Simulation summary

A sheet of MnS2 (R-3m) (layer count 2) was studied in PBEsol+DMFT, where its maximum long-time d-shell magnetic moment in the paramagnetic phase equals 2.948 μ_B and its max. d-shell μ_inst equals 3.214 μ_B.

LiBrF4 (I-4) was studied in rMS-RPBEl, where its calculated widest gap in the density of states around EF equals 4.046 eV and its calculated HOMO-LUMO energy gap ΔEHL equals 4.046 eV.

Within HLE17, the (110) CuPt2Co surface (P4/mmm) (7.6 Å thick layer) is found to have a work function Φ of 5.54 eV.

Within hybrid DFT (HSE06), Al8RhNi3 (Pm-3m) is found to have a near-Fermi-level density of states (DOS, window half-width ≈ 0.4 eV) of 0.337 states/eV per atom.

Within hybrid DFT (HSE06), Hg2Ag4Ge2PS7 (C2) (middle pair) (remark: doubtful: it includes the strain energy of another functional's geometry) is found to have a pair binding energy (negative = bound) of -0.065 eV.

the (010) CoZrScSi2 surface (C2/m) (7.7 Å thick layer) was studied in vdW-DF3-opt1, where its work function Φ equals 4.30 eV.

LaYScGa2 (F222) was studied in PET-MAD-S 1.6 (machine-learned potential), where its ΔH_mix relative to LaSc2Ga2 (I4/mmm) and LaY2Ga2 (I4/mmm) equals 10.14 meV atom⁻¹.

A neutral La vacancy defect (v_{La}) (site 1 of 2) in Sn12ScLa3 (P4/mmm) (32-atom supercell) was studied in DFT (PBEsol), where its near-Fermi-level density of states (DOS, window half-width ≈ 0.4 eV) equals 0.543 states/eV per atom.

A neutral Mg vacancy (site 3 of 3) in Sr2Mg4SnGe3 (P-4m2) (30-atom cell, from the pure elements) was studied in hybrid DFT (HSE06) (remark: doubtful: it includes the strain energy of another functional's geometry), where its ΔEf equals 0.67 eV.

the (001) ZnPdMg3 surface (C2/m) (11.3 Å thick layer) was studied in DFT (r2SCAN), where its work function Φ equals 3.71 eV.

Within PET-OMat-S (machine-learned potential), Ru at the Fe position (Ru_{Fe}) in Pd3Fe (P6_3/mmc) (1-in-6 replacement) is found to have a substitution energy E_sub of 1.26 eV.

Within PBE0, Al3NP2 (P6_3mc) is found to have a calculated widest gap in the density of states around EF of 1.629 eV and a calculated HOMO-LUMO energy gap ΔEHL of 1.629 eV.